DFT results

Compound & System & Theory & Remark & Ground-state partial charge on Br from Bader analysis [e] & Atoms-in-molecules (AIM) charge on Br with the core vacancy present and its charge counted [e] & ΔN$_{Bader}$ of the adsorbate (core-hole state minus ground state, overestimates charge transfer) \\
\hline
Ru(0001), with a quarter layer of O in hcp hollows (2×2) & Br atom (in Br2Si; bonded to Si) of reacted SiBr4 (split into Br2Si (on O and Ru) and 2 × Br (on Ru)), coverage 0.99 per nm² & r2SCAN on r2SCAN+rVV10 geometries & other products may be lower & -0.65 & -0.01 & 0.79 \\
bare Ir(111) slab & Br atom (bonded to 3 Ir of the surface; one of 2 alike) of reacted Br2 (split into 2 × Br (on Ir)), adsorption density 0.98 nm⁻² & r2SCAN on r2SCAN+rVV10 geometries & other products may be lower & -0.21 & 0.10 & 0.71 \\